- the aqueous cleavage of the Ge-O bond of GeH2(GeH3)-OH (a cluster model of germanium) by H2O2 (keeping its O-O bond), 3 further explicit waters, etchant at 1 mol/L, associative path: PBE0-D3(BJ)/SMD//B3LYP-D4 (remark: this method missed its lab check) Gibbs energy of the reactant complex relative to the separated reactants (25 °C) 15.8 kJ/mol, Gibbs energy of the intermediate relative to the separated reactants (adduct, 25 °C) 91.9 kJ/mol, Gibbs energy of the product complex relative to the separated reactants (25 °C) 18.9 kJ/mol
- surface reaction TiCl4(ads) + AlH3(ads) → AlH3Cl(ads) + TiCl3(ads) on Al-terminated Al3Ti(110): harmonic transition-state theory on rev-vdW-DF2 (remark: this method missed its lab check on barriers) log10 of the forward rate constant in s⁻¹ (200 °C, per site at unit coverages) 6.2, log10 of the forward rate constant in s⁻¹ (300 °C, per site at unit coverages) 7.3, log10 of the forward rate constant in s⁻¹ (400 °C, per site at unit coverages) 8.0, log10 of the backward rate constant in s⁻¹ (300 °C, per site at unit coverages) 8.4
- CoH(PF3)3* dissociation into CoH(PF3)2* and PF3* on the Co/Si-terminated CoSi(100) surface: r²SCAN+rVV10//rev-vdW-DF2 (remark: this method puts whole depositions too far uphill; the energy of spin polarization is rev-vdW-DF2's; the slab's lower magnetic state isn't used) reaction energy (each species adsorbed separately) -1.42 eV
- the gas-phase ion-pair formation e⁻ + Pt(CO)2(OH2) → Pt(CO)(OH2)⁻ + CO⁺ + e⁻: r²SCAN-D4//ωB97X-D3(BJ) (remark: not checked against measurements) thermochemical threshold energy at 0 K 14.41 eV
- dissociative attachment process e + ZrClBr → Br⁻ + ZrCl in the gas phase: ωB97M-V//ωB97X-D3(BJ) (remark: not checked against measurements; a ground state's spin is unsure) thermochemical threshold energy at 0 K 1.39 eV
- gaseous Zr(NEt2)2⁻, doublet, anion of: bis(diethylamido)zirconium: B2GP-PLYP-D3(BJ)//ωB97X-D3(BJ) (remark: spin-contaminated) electronic energy of the quartet relative to the doublet 0.43 eV
- gas-phase dissociation Ru(allyl)(CO)⁺ → Ru(allyl) + CO⁺: ωB97M-V//ωB97X-D3(BJ) (remark: not checked against measurements) dissociation energy at 0 K 9.22 eV
- free pair of neutral aluminum and ruthenium atoms, lowest electronic state found, spin-unrestricted: scalar-relativistic CCSD(T) (remark: unlike r2SCAN's) net number of unpaired spins (2 Å apart) 3